Calculated properties

When ilmenite-type MgSnO3 (R-3) is calculated with HSE06@PBE, the theoretical E_gap is 4.5 eV. When MgSnO3 (phase not stated) is measured, the optical gap is 3.38 eV (film, direct allowed, spray-deposited from 1:1 Mg:Sn solution, annealed at 500 C, Tauc plot).